Mg$_2$Cd$_3$S$_5$ (#8) by SCAN+rVV10 (remark: doubtful: it includes the strain energy of another functional's geometry) → formation energy -1.15 eV per atom
CdP2 (Pna21) by DFT-r2SCAN → formation energy -0.20 eV per atom
NbW$_2$C$_2$ (#166) by RPA@r2SCAN → formation energy -0.25 eV per atom
TiMo$_5$Al$_2$C$_4$ (#156) by PET-OMAD-S (machine-learned potential) → formation energy -0.24 eV per atom
GaAsSSe$_3$ (#1) by DFT-r2SCAN → formation energy -0.30 eV per atom
Cd$_2$ZnHgTe$_4$ (#6) by DFT (LDA) → formation energy -0.29 eV per atom
RhPt$_2$Cu (#47) by DFT (LDA) → formation energy -0.05 eV per atom
CaLaRu$_4$P$_4$ (#65) by DFT-r2SCAN → formation energy -1.09 eV per atom
Zn$_3$Al$_2$S$_5$Se (#146) by DFT-PBEsol → formation energy -0.90 eV per atom
Fe2CoPt2Ni (P4mm) by r2SCAN+rVV10 → formation energy -0.17 eV per atom
HfIrSi$_2$ (#31) by TM → formation energy -0.77 eV per atom
Sn$_2$PbSi (#122) by r2SCAN+SOC → formation energy 0.16 eV per atom
RuNiCu (#107) by DFT-r2SCAN → formation energy 0.20 eV per atom
Ca$_2$AgAs (#225) by RPA@r2SCAN → formation energy -0.72 eV per atom
Ti$_2$Sn$_2$Te$_3$SSe$_4$ (#1) by optB86b-vdW (remark: doubtful: it includes the strain energy of another functional's geometry) → formation energy -0.44 eV per atom
CsKP$_2$O$_4$ (#5) by r2SCAN+D3(BJ) (remark: doubtful: it includes the strain energy of another functional's geometry) → formation energy -1.83 eV per atom
Pd$_2$CuAl$_3$ (#164) by PET-OMat-S (machine-learned potential) → formation energy -0.66 eV per atom
Cu$_3$In (#221) by PET-MAD-S 1.6 (machine-learned potential) → formation energy 0.02 eV per atom
ZrSSe (#164) by rVV10 → formation energy -1.51 eV per atom
silver metagermanate (Ag$_2$GeO$_3$) (#19) by PBEsol+D3(BJ) (remark: doubtful: it includes the strain energy of another functional's geometry) → formation energy -0.79 eV per atom
BaB$_2$PbO$_6$ (#148) by DFT-HSE06 → formation energy -2.19 eV per atom
LaMo$_2$Si$_2$C (#123) by r2SCAN+SOC → formation energy -0.53 eV per atom
Hf$_2$P$_2$Se (#164) by DFT-r2SCAN → formation energy -0.93 eV per atom
HfPt$_2$S$_6$ (#148) by r2SCAN+D3(BJ)-ATM → formation energy -0.90 eV per atom